Computed values

VRuNiPt intermetallic [Pmmm, #47] by DFT (PBEsol) => formation energy from the elements -0.3 eV per atom
Ge$_5$S$_2$Se$_3$ [I4/mmm, #139] by DFT (PBEsol) => formation energy from the elements -0.2 eV per atom
W$_5$Al$_2$C$_3$ (tungsten aluminum carbide) [R-3m, #166] by DFT (PBEsol) => formation energy from the elements 0.0 eV per atom
Mo$_3$TaSe$_8$ (molybdenum tantalum selenide) [P-3m1, #164] by rev-vdW-DF2 => formation energy from the elements -0.5 eV per atom
Ag$_4$Co$_3$IrTe$_8$ (silver cobalt iridium telluride) [R-3m, #166] by SevenNet-l3i5 (machine-learned potential) => formation energy from the elements 0.0 eV per atom
WMo$_2$SnSe$_8$ (tungsten molybdenum tin selenide) [P3m1, #156] by r2SCAN+D3(BJ) => formation energy from the elements -0.5 eV per atom
Cd$_2$GeO$_4$ (cadmium orthogermanate) [I-42d, #122] by DFT (PBEsol) => formation energy from the elements -1.4 eV per atom
FeNiSe (iron nickel selenide) [P-3m1, #164] by HSE06+D3(BJ) (remark: doubtful: it includes the strain energy of another functional's geometry) => formation energy from the elements -0.3 eV per atom
MnNi$_4$ intermetallic [I4/m, #87] by DFT (r2SCAN) => formation energy from the elements -0.1 eV per atom
Ag$_8$CuSn$_3$ intermetallic [P3m1, #156] by hybrid DFT (HSE06) => formation energy from the elements 0.1 eV per atom
AsGa$_5$N$_2$P$_2$ [C222$_1$, #20] by DFT (r2SCAN) => formation energy from the elements -0.4 eV per atom
GaIn$_3$O$_{16}$P$_4$ [C2, #5] by hybrid DFT (HSE06) => formation energy from the elements -1.8 eV per atom
UNiSb (uranium nickel antimonide) [P6$_3$/mmc, #194] by DFT (r2SCAN) (remark: doubtful) => formation energy from the elements -0.3 eV per atom
Re2S2SeTe [Pm] by hybrid DFT (HSE06) (remark: doubtful: it includes the strain energy of another functional's geometry) => formation energy from the elements -0.3 eV per atom
Ca2ZnO3 [Immm] by DFT (r2SCAN) => formation energy from the elements -2.6 eV per atom
Co3Pd2 [P4/mmm] by MACE-MPA-0 (machine-learned potential) => formation energy from the elements 0.1 eV per atom
TiMo2Al2 [P4/mbm] by MS-PBEl (remark: doubtful: it includes the strain energy of another functional's geometry) => formation energy from the elements -0.2 eV per atom
Co$_2$Ag$_2$CuIr intermetallic [C2/m, #12] by PET-OMat-S (machine-learned potential) => formation energy from the elements 0.3 eV per atom
Ag$_2$CuNTe$_4$ [P-42$_1$m, #113] by hybrid DFT (HSE06) (remark: doubtful: it includes the strain energy of another functional's geometry) => formation energy from the elements 0.3 eV per atom
PtRe$_2$Se$_2$Te$_4$ [P-6m2, #187] by DFT (r2SCAN) (remark: doubtful: it includes the strain energy of another functional's geometry) => formation energy from the elements 0.1 eV per atom
Fe5Zn2Si [Cmmm] by PET-OMat-S (machine-learned potential) (remark: not the ground state) => formation energy from the elements -0.1 eV per atom
Ba$_6$N$_6$OTc$_2$ [R-3, #148] by DFT-LDA (remark: doubtful: it includes the strain energy of another functional's geometry) => formation energy from the elements -1.2 eV per atom
TiV$_3$C$_3$ (titanium vanadium carbide) [R3m, #160] by RPA@r2SCAN => formation energy from the elements -0.5 eV per atom
GaInLaPd$_2$Sc [P2/m, #10] by SevenNet-0 (machine-learned potential) => formation energy from the elements -0.8 eV per atom
At$_2$Zn [I-42d, #122] by DFT-LDA (remark: doubtful: it relaxed to a cell whose proportions differ from the given one's by over 8%) => formation energy from the elements -0.6 eV per atom
RbCd$_4$Bi$_3$ intermetallic [P4/mmm, #123] by DFT (PBEsol) => formation energy from the elements -0.1 eV per atom
SrTiB$_4$ (strontium titanium boride) [P6/mmm, #191] by SOGGA => formation energy from the elements -0.5 eV per atom
TlBr2I [P63/mmc] by hybrid DFT (HSE06) => formation energy from the elements -0.6 eV per atom
Pt$_2$Se$_5$TeTi [Cm, #8] by DFT (PBEsol) => formation energy from the elements -0.6 eV per atom
CaFeGeO$_6$Sr [F-43m, #216] by DFT (PBEsol) => formation energy from the elements -2.2 eV per atom
TiCoNiZn [F-43m] by GAM => formation energy from the elements -0.2 eV per atom
ScCoC2 [Amm2] by DFT (r2SCAN) => formation energy from the elements -0.4 eV per atom